Calculated properties

crystal; case; theory; remark; isotropic ¹¹⁵In hyperfine coupling [MHz]; principal ¹¹⁵In hyperfine value (smallest in size) [MHz]; principal ¹¹⁵In hyperfine value (middle in size) [MHz]; principal ¹¹⁵In hyperfine value (largest in size) [MHz]
low-density a-InGaZnO4 model with ρ = 4.75 g·cm⁻³; "In atom (neighbours O at 2.04, 2.07, 2.14, 2.16 and 2.30 Å; nearest metal Ga at 2.99 Å; 3.68 Å from the defect) at an O vacancy holding one H (charge 0; as H on metal; the missing O was bonded to 2 In and 1 Ga; nearest metals Ga at 1.7 Å, In at 2.7 Å, Zn at 3.3 Å, Ga at 3.3 Å and In at 3.4 Å)"; r²SCAN; "not checked against measurements; a learned potential made the glass; this method's Ga and In couplings were 30 to 70% too small in two measured radicals; the isotropic part lacks core polarization"; 73.8; 72.2; 72.7; 76.5